r²SCAN+rVV10 predicts that La8Sb3P3 (C2) has a ΔE_f of -1.4 eV per atom.
r²SCAN+rVV10 predicts that Tl3U2TiSe6 (C2/m) has a N(E_F) including spin-orbit coupling of 0.29 per eV per atom.
r2SCAN meta-GGA predicts that NaBH4 (P42/nmc) has a mean Bader atomic volume of sodium of 9.3 Å³, a mean Bader atomic volume of boron of 3.8 Å³ and a mean Bader atomic volume of hydrogen of 10.1 Å³.
r²SCAN+rVV10 gives Bi1 Cl6 Li2 Tl1 (R-3) a mean Bader atomic volume of lithium of 3.7 Å³, a mean Bader atomic volume of thallium of 33.0 Å³, a mean Bader atomic volume of bismuth of 20.0 Å³ and a mean Bader atomic volume of chlorine of 32.2 Å³.
r²SCAN+rVV10 predicts that Bi2Te7Cl8 (P-1) has a ΔE_f of -0.7 eV per atom.
r²SCAN shifted to the HSE06 gap gives Rb3Er(PO4)2 (P-3m1) a long-wavelength index of refraction of 1.62, an electronic contribution to the dielectric constant of 2.62, a refractive index n (λ = 589 nm) of 1.63, a birefringence in the long-wavelength limit of 0.011, a Δn(589 nm) of 0.011 and an Abbe no. of 69.
r2SCAN meta-GGA predicts that Hf2ZnGa3 (Cmmm) has a ħω_p (intraband, unscreened) of 5.08 eV, a minimum unscreened plasma energy over polarizations of 4.31 eV, a lowest plasmon frequency of 15.03 eV, a solar absorptance of an opaque sample of 44 %, a visible light transmittance of a 10 nm film of 20 % and a width of the photon-energy range with hyperbolic dispersion of 0.00 eV.
r2SCAN meta-GGA gives Ga3 Ir4 Mg1 (P4/mmm) an interband ε_2 averaged over 800–2500 nm of 17.
r2SCAN meta-GGA gives As1 C1 Ti2 (P63/mmc) a rigidity modulus of 79.4 GPa, an E-modulus of 208 GPa, a Poisson's ratio (μ) of 0.31, a calculated density of 5.72 g/cm³, a B of 181 GPa and a universal elastic anisotropy index of 2.1.
r2SCAN meta-GGA predicts that CaPtAl3 (Pnma) has a density of electronic states at ε_F of 0.28 per eV per atom.
r2SCAN meta-GGA predicts that Mg1 Rh3 Sr2 Zn4 (P-4m2) has a rigidity modulus of 25.9 GPa, an E-modulus of 70.0 GPa, a Poisson's ratio (μ) of 0.35, a calculated density of 6.55 g/cm³, a B of 77.3 GPa and a universal elastic anisotropy index of 0.51.
r2SCAN meta-GGA gives Mn1 Sb3 (Pnma) a Mn 3d projected DOS at the Fermi level (states/eV per Mn atom) of 0.32, a Sb 5s projected DOS at the Fermi level (states/eV per Sb atom) of 0.038 and a Sb 5p projected DOS at the Fermi level (states/eV per Sb atom) of 0.29.
r2SCAN meta-GGA predicts that F4 Ir1 (Fdd2) has a hole effective mass along the b axis of 4.5 m0 and a hole effective mass along a of 8.8 m0.
r2SCAN meta-GGA predicts that Ba3 O5 Ti1 (I4/mcm) has a band gap pressure coefficient of -23.6 meV/GPa, a theoretical V(dE_g/dV) of 1.76 eV, a theoretical dE_g^dir/d ln V of 1.69 eV and a B of 74.7 GPa.
r2SCAN meta-GGA gives Ca1 Cu8 Sc3 (P3m1) an electric field gradient (EFG) V_zz at calcium nuclei of 0.01 ×10²¹ V/m².
r2SCAN meta-GGA gives Pr2 Sn1 Zn5 (Cmcm) an elastic modulus c44 of 34.6 GPa, an elastic modulus c55 of 58.9 GPa and an elastic modulus c66 of 44.5 GPa.